HSE predicts that a substitutional Ni atom (NiC) in diamond (C) (charge +1, spin 1/2, about C2v symmetry, nucleus: C with 3 C at 1.51 to 1.52 Å and 1 Ni at 1.78 Å, 1.78 Å from the atom with the most spin, mean of 2 alike) has a smallest-magnitude principal component of the carbon-13 HFC tensor of -4.29 MHz, an A(¹³C) principal value (second largest in magnitude) of -7.16 MHz, a principal ¹³C hyperfine coupling constant of largest magnitude of -10.6 MHz and a part of the ¹³C hyperfine constant a_iso due to core-electron spin polarization of 2.31 MHz.